Simulation summary

formula	case	functional	remark	solute–vacancy binding energy for an adjacent Nb vacancy (positive = attraction) [eV]
Mo on Nb's site in amorphous NbN	mean over sites	r²SCAN	not checked against measurements; a learned potential made the glass; sites were chosen for an easy hop of the host's atom	-0.17